{"formula": "N2O on EtCp-precovered Rh(111) (1.9 EtCp/nm²)", "case": "slab area 1.57 × 10⁻¹⁴ cm² per cell", "xc": "rev-vdW-DF2", "shortest N–Rh bond length between adsorbate and surface [Å]": 1.99, "shortest O–Rh bond length between adsorbate and surface [Å]": 2.08, "nitrogen–nitrogen bond length in the adsorbate [Å]": 1.21, "intramolecular N–O bond length of the adsorbed species [Å]": 1.38}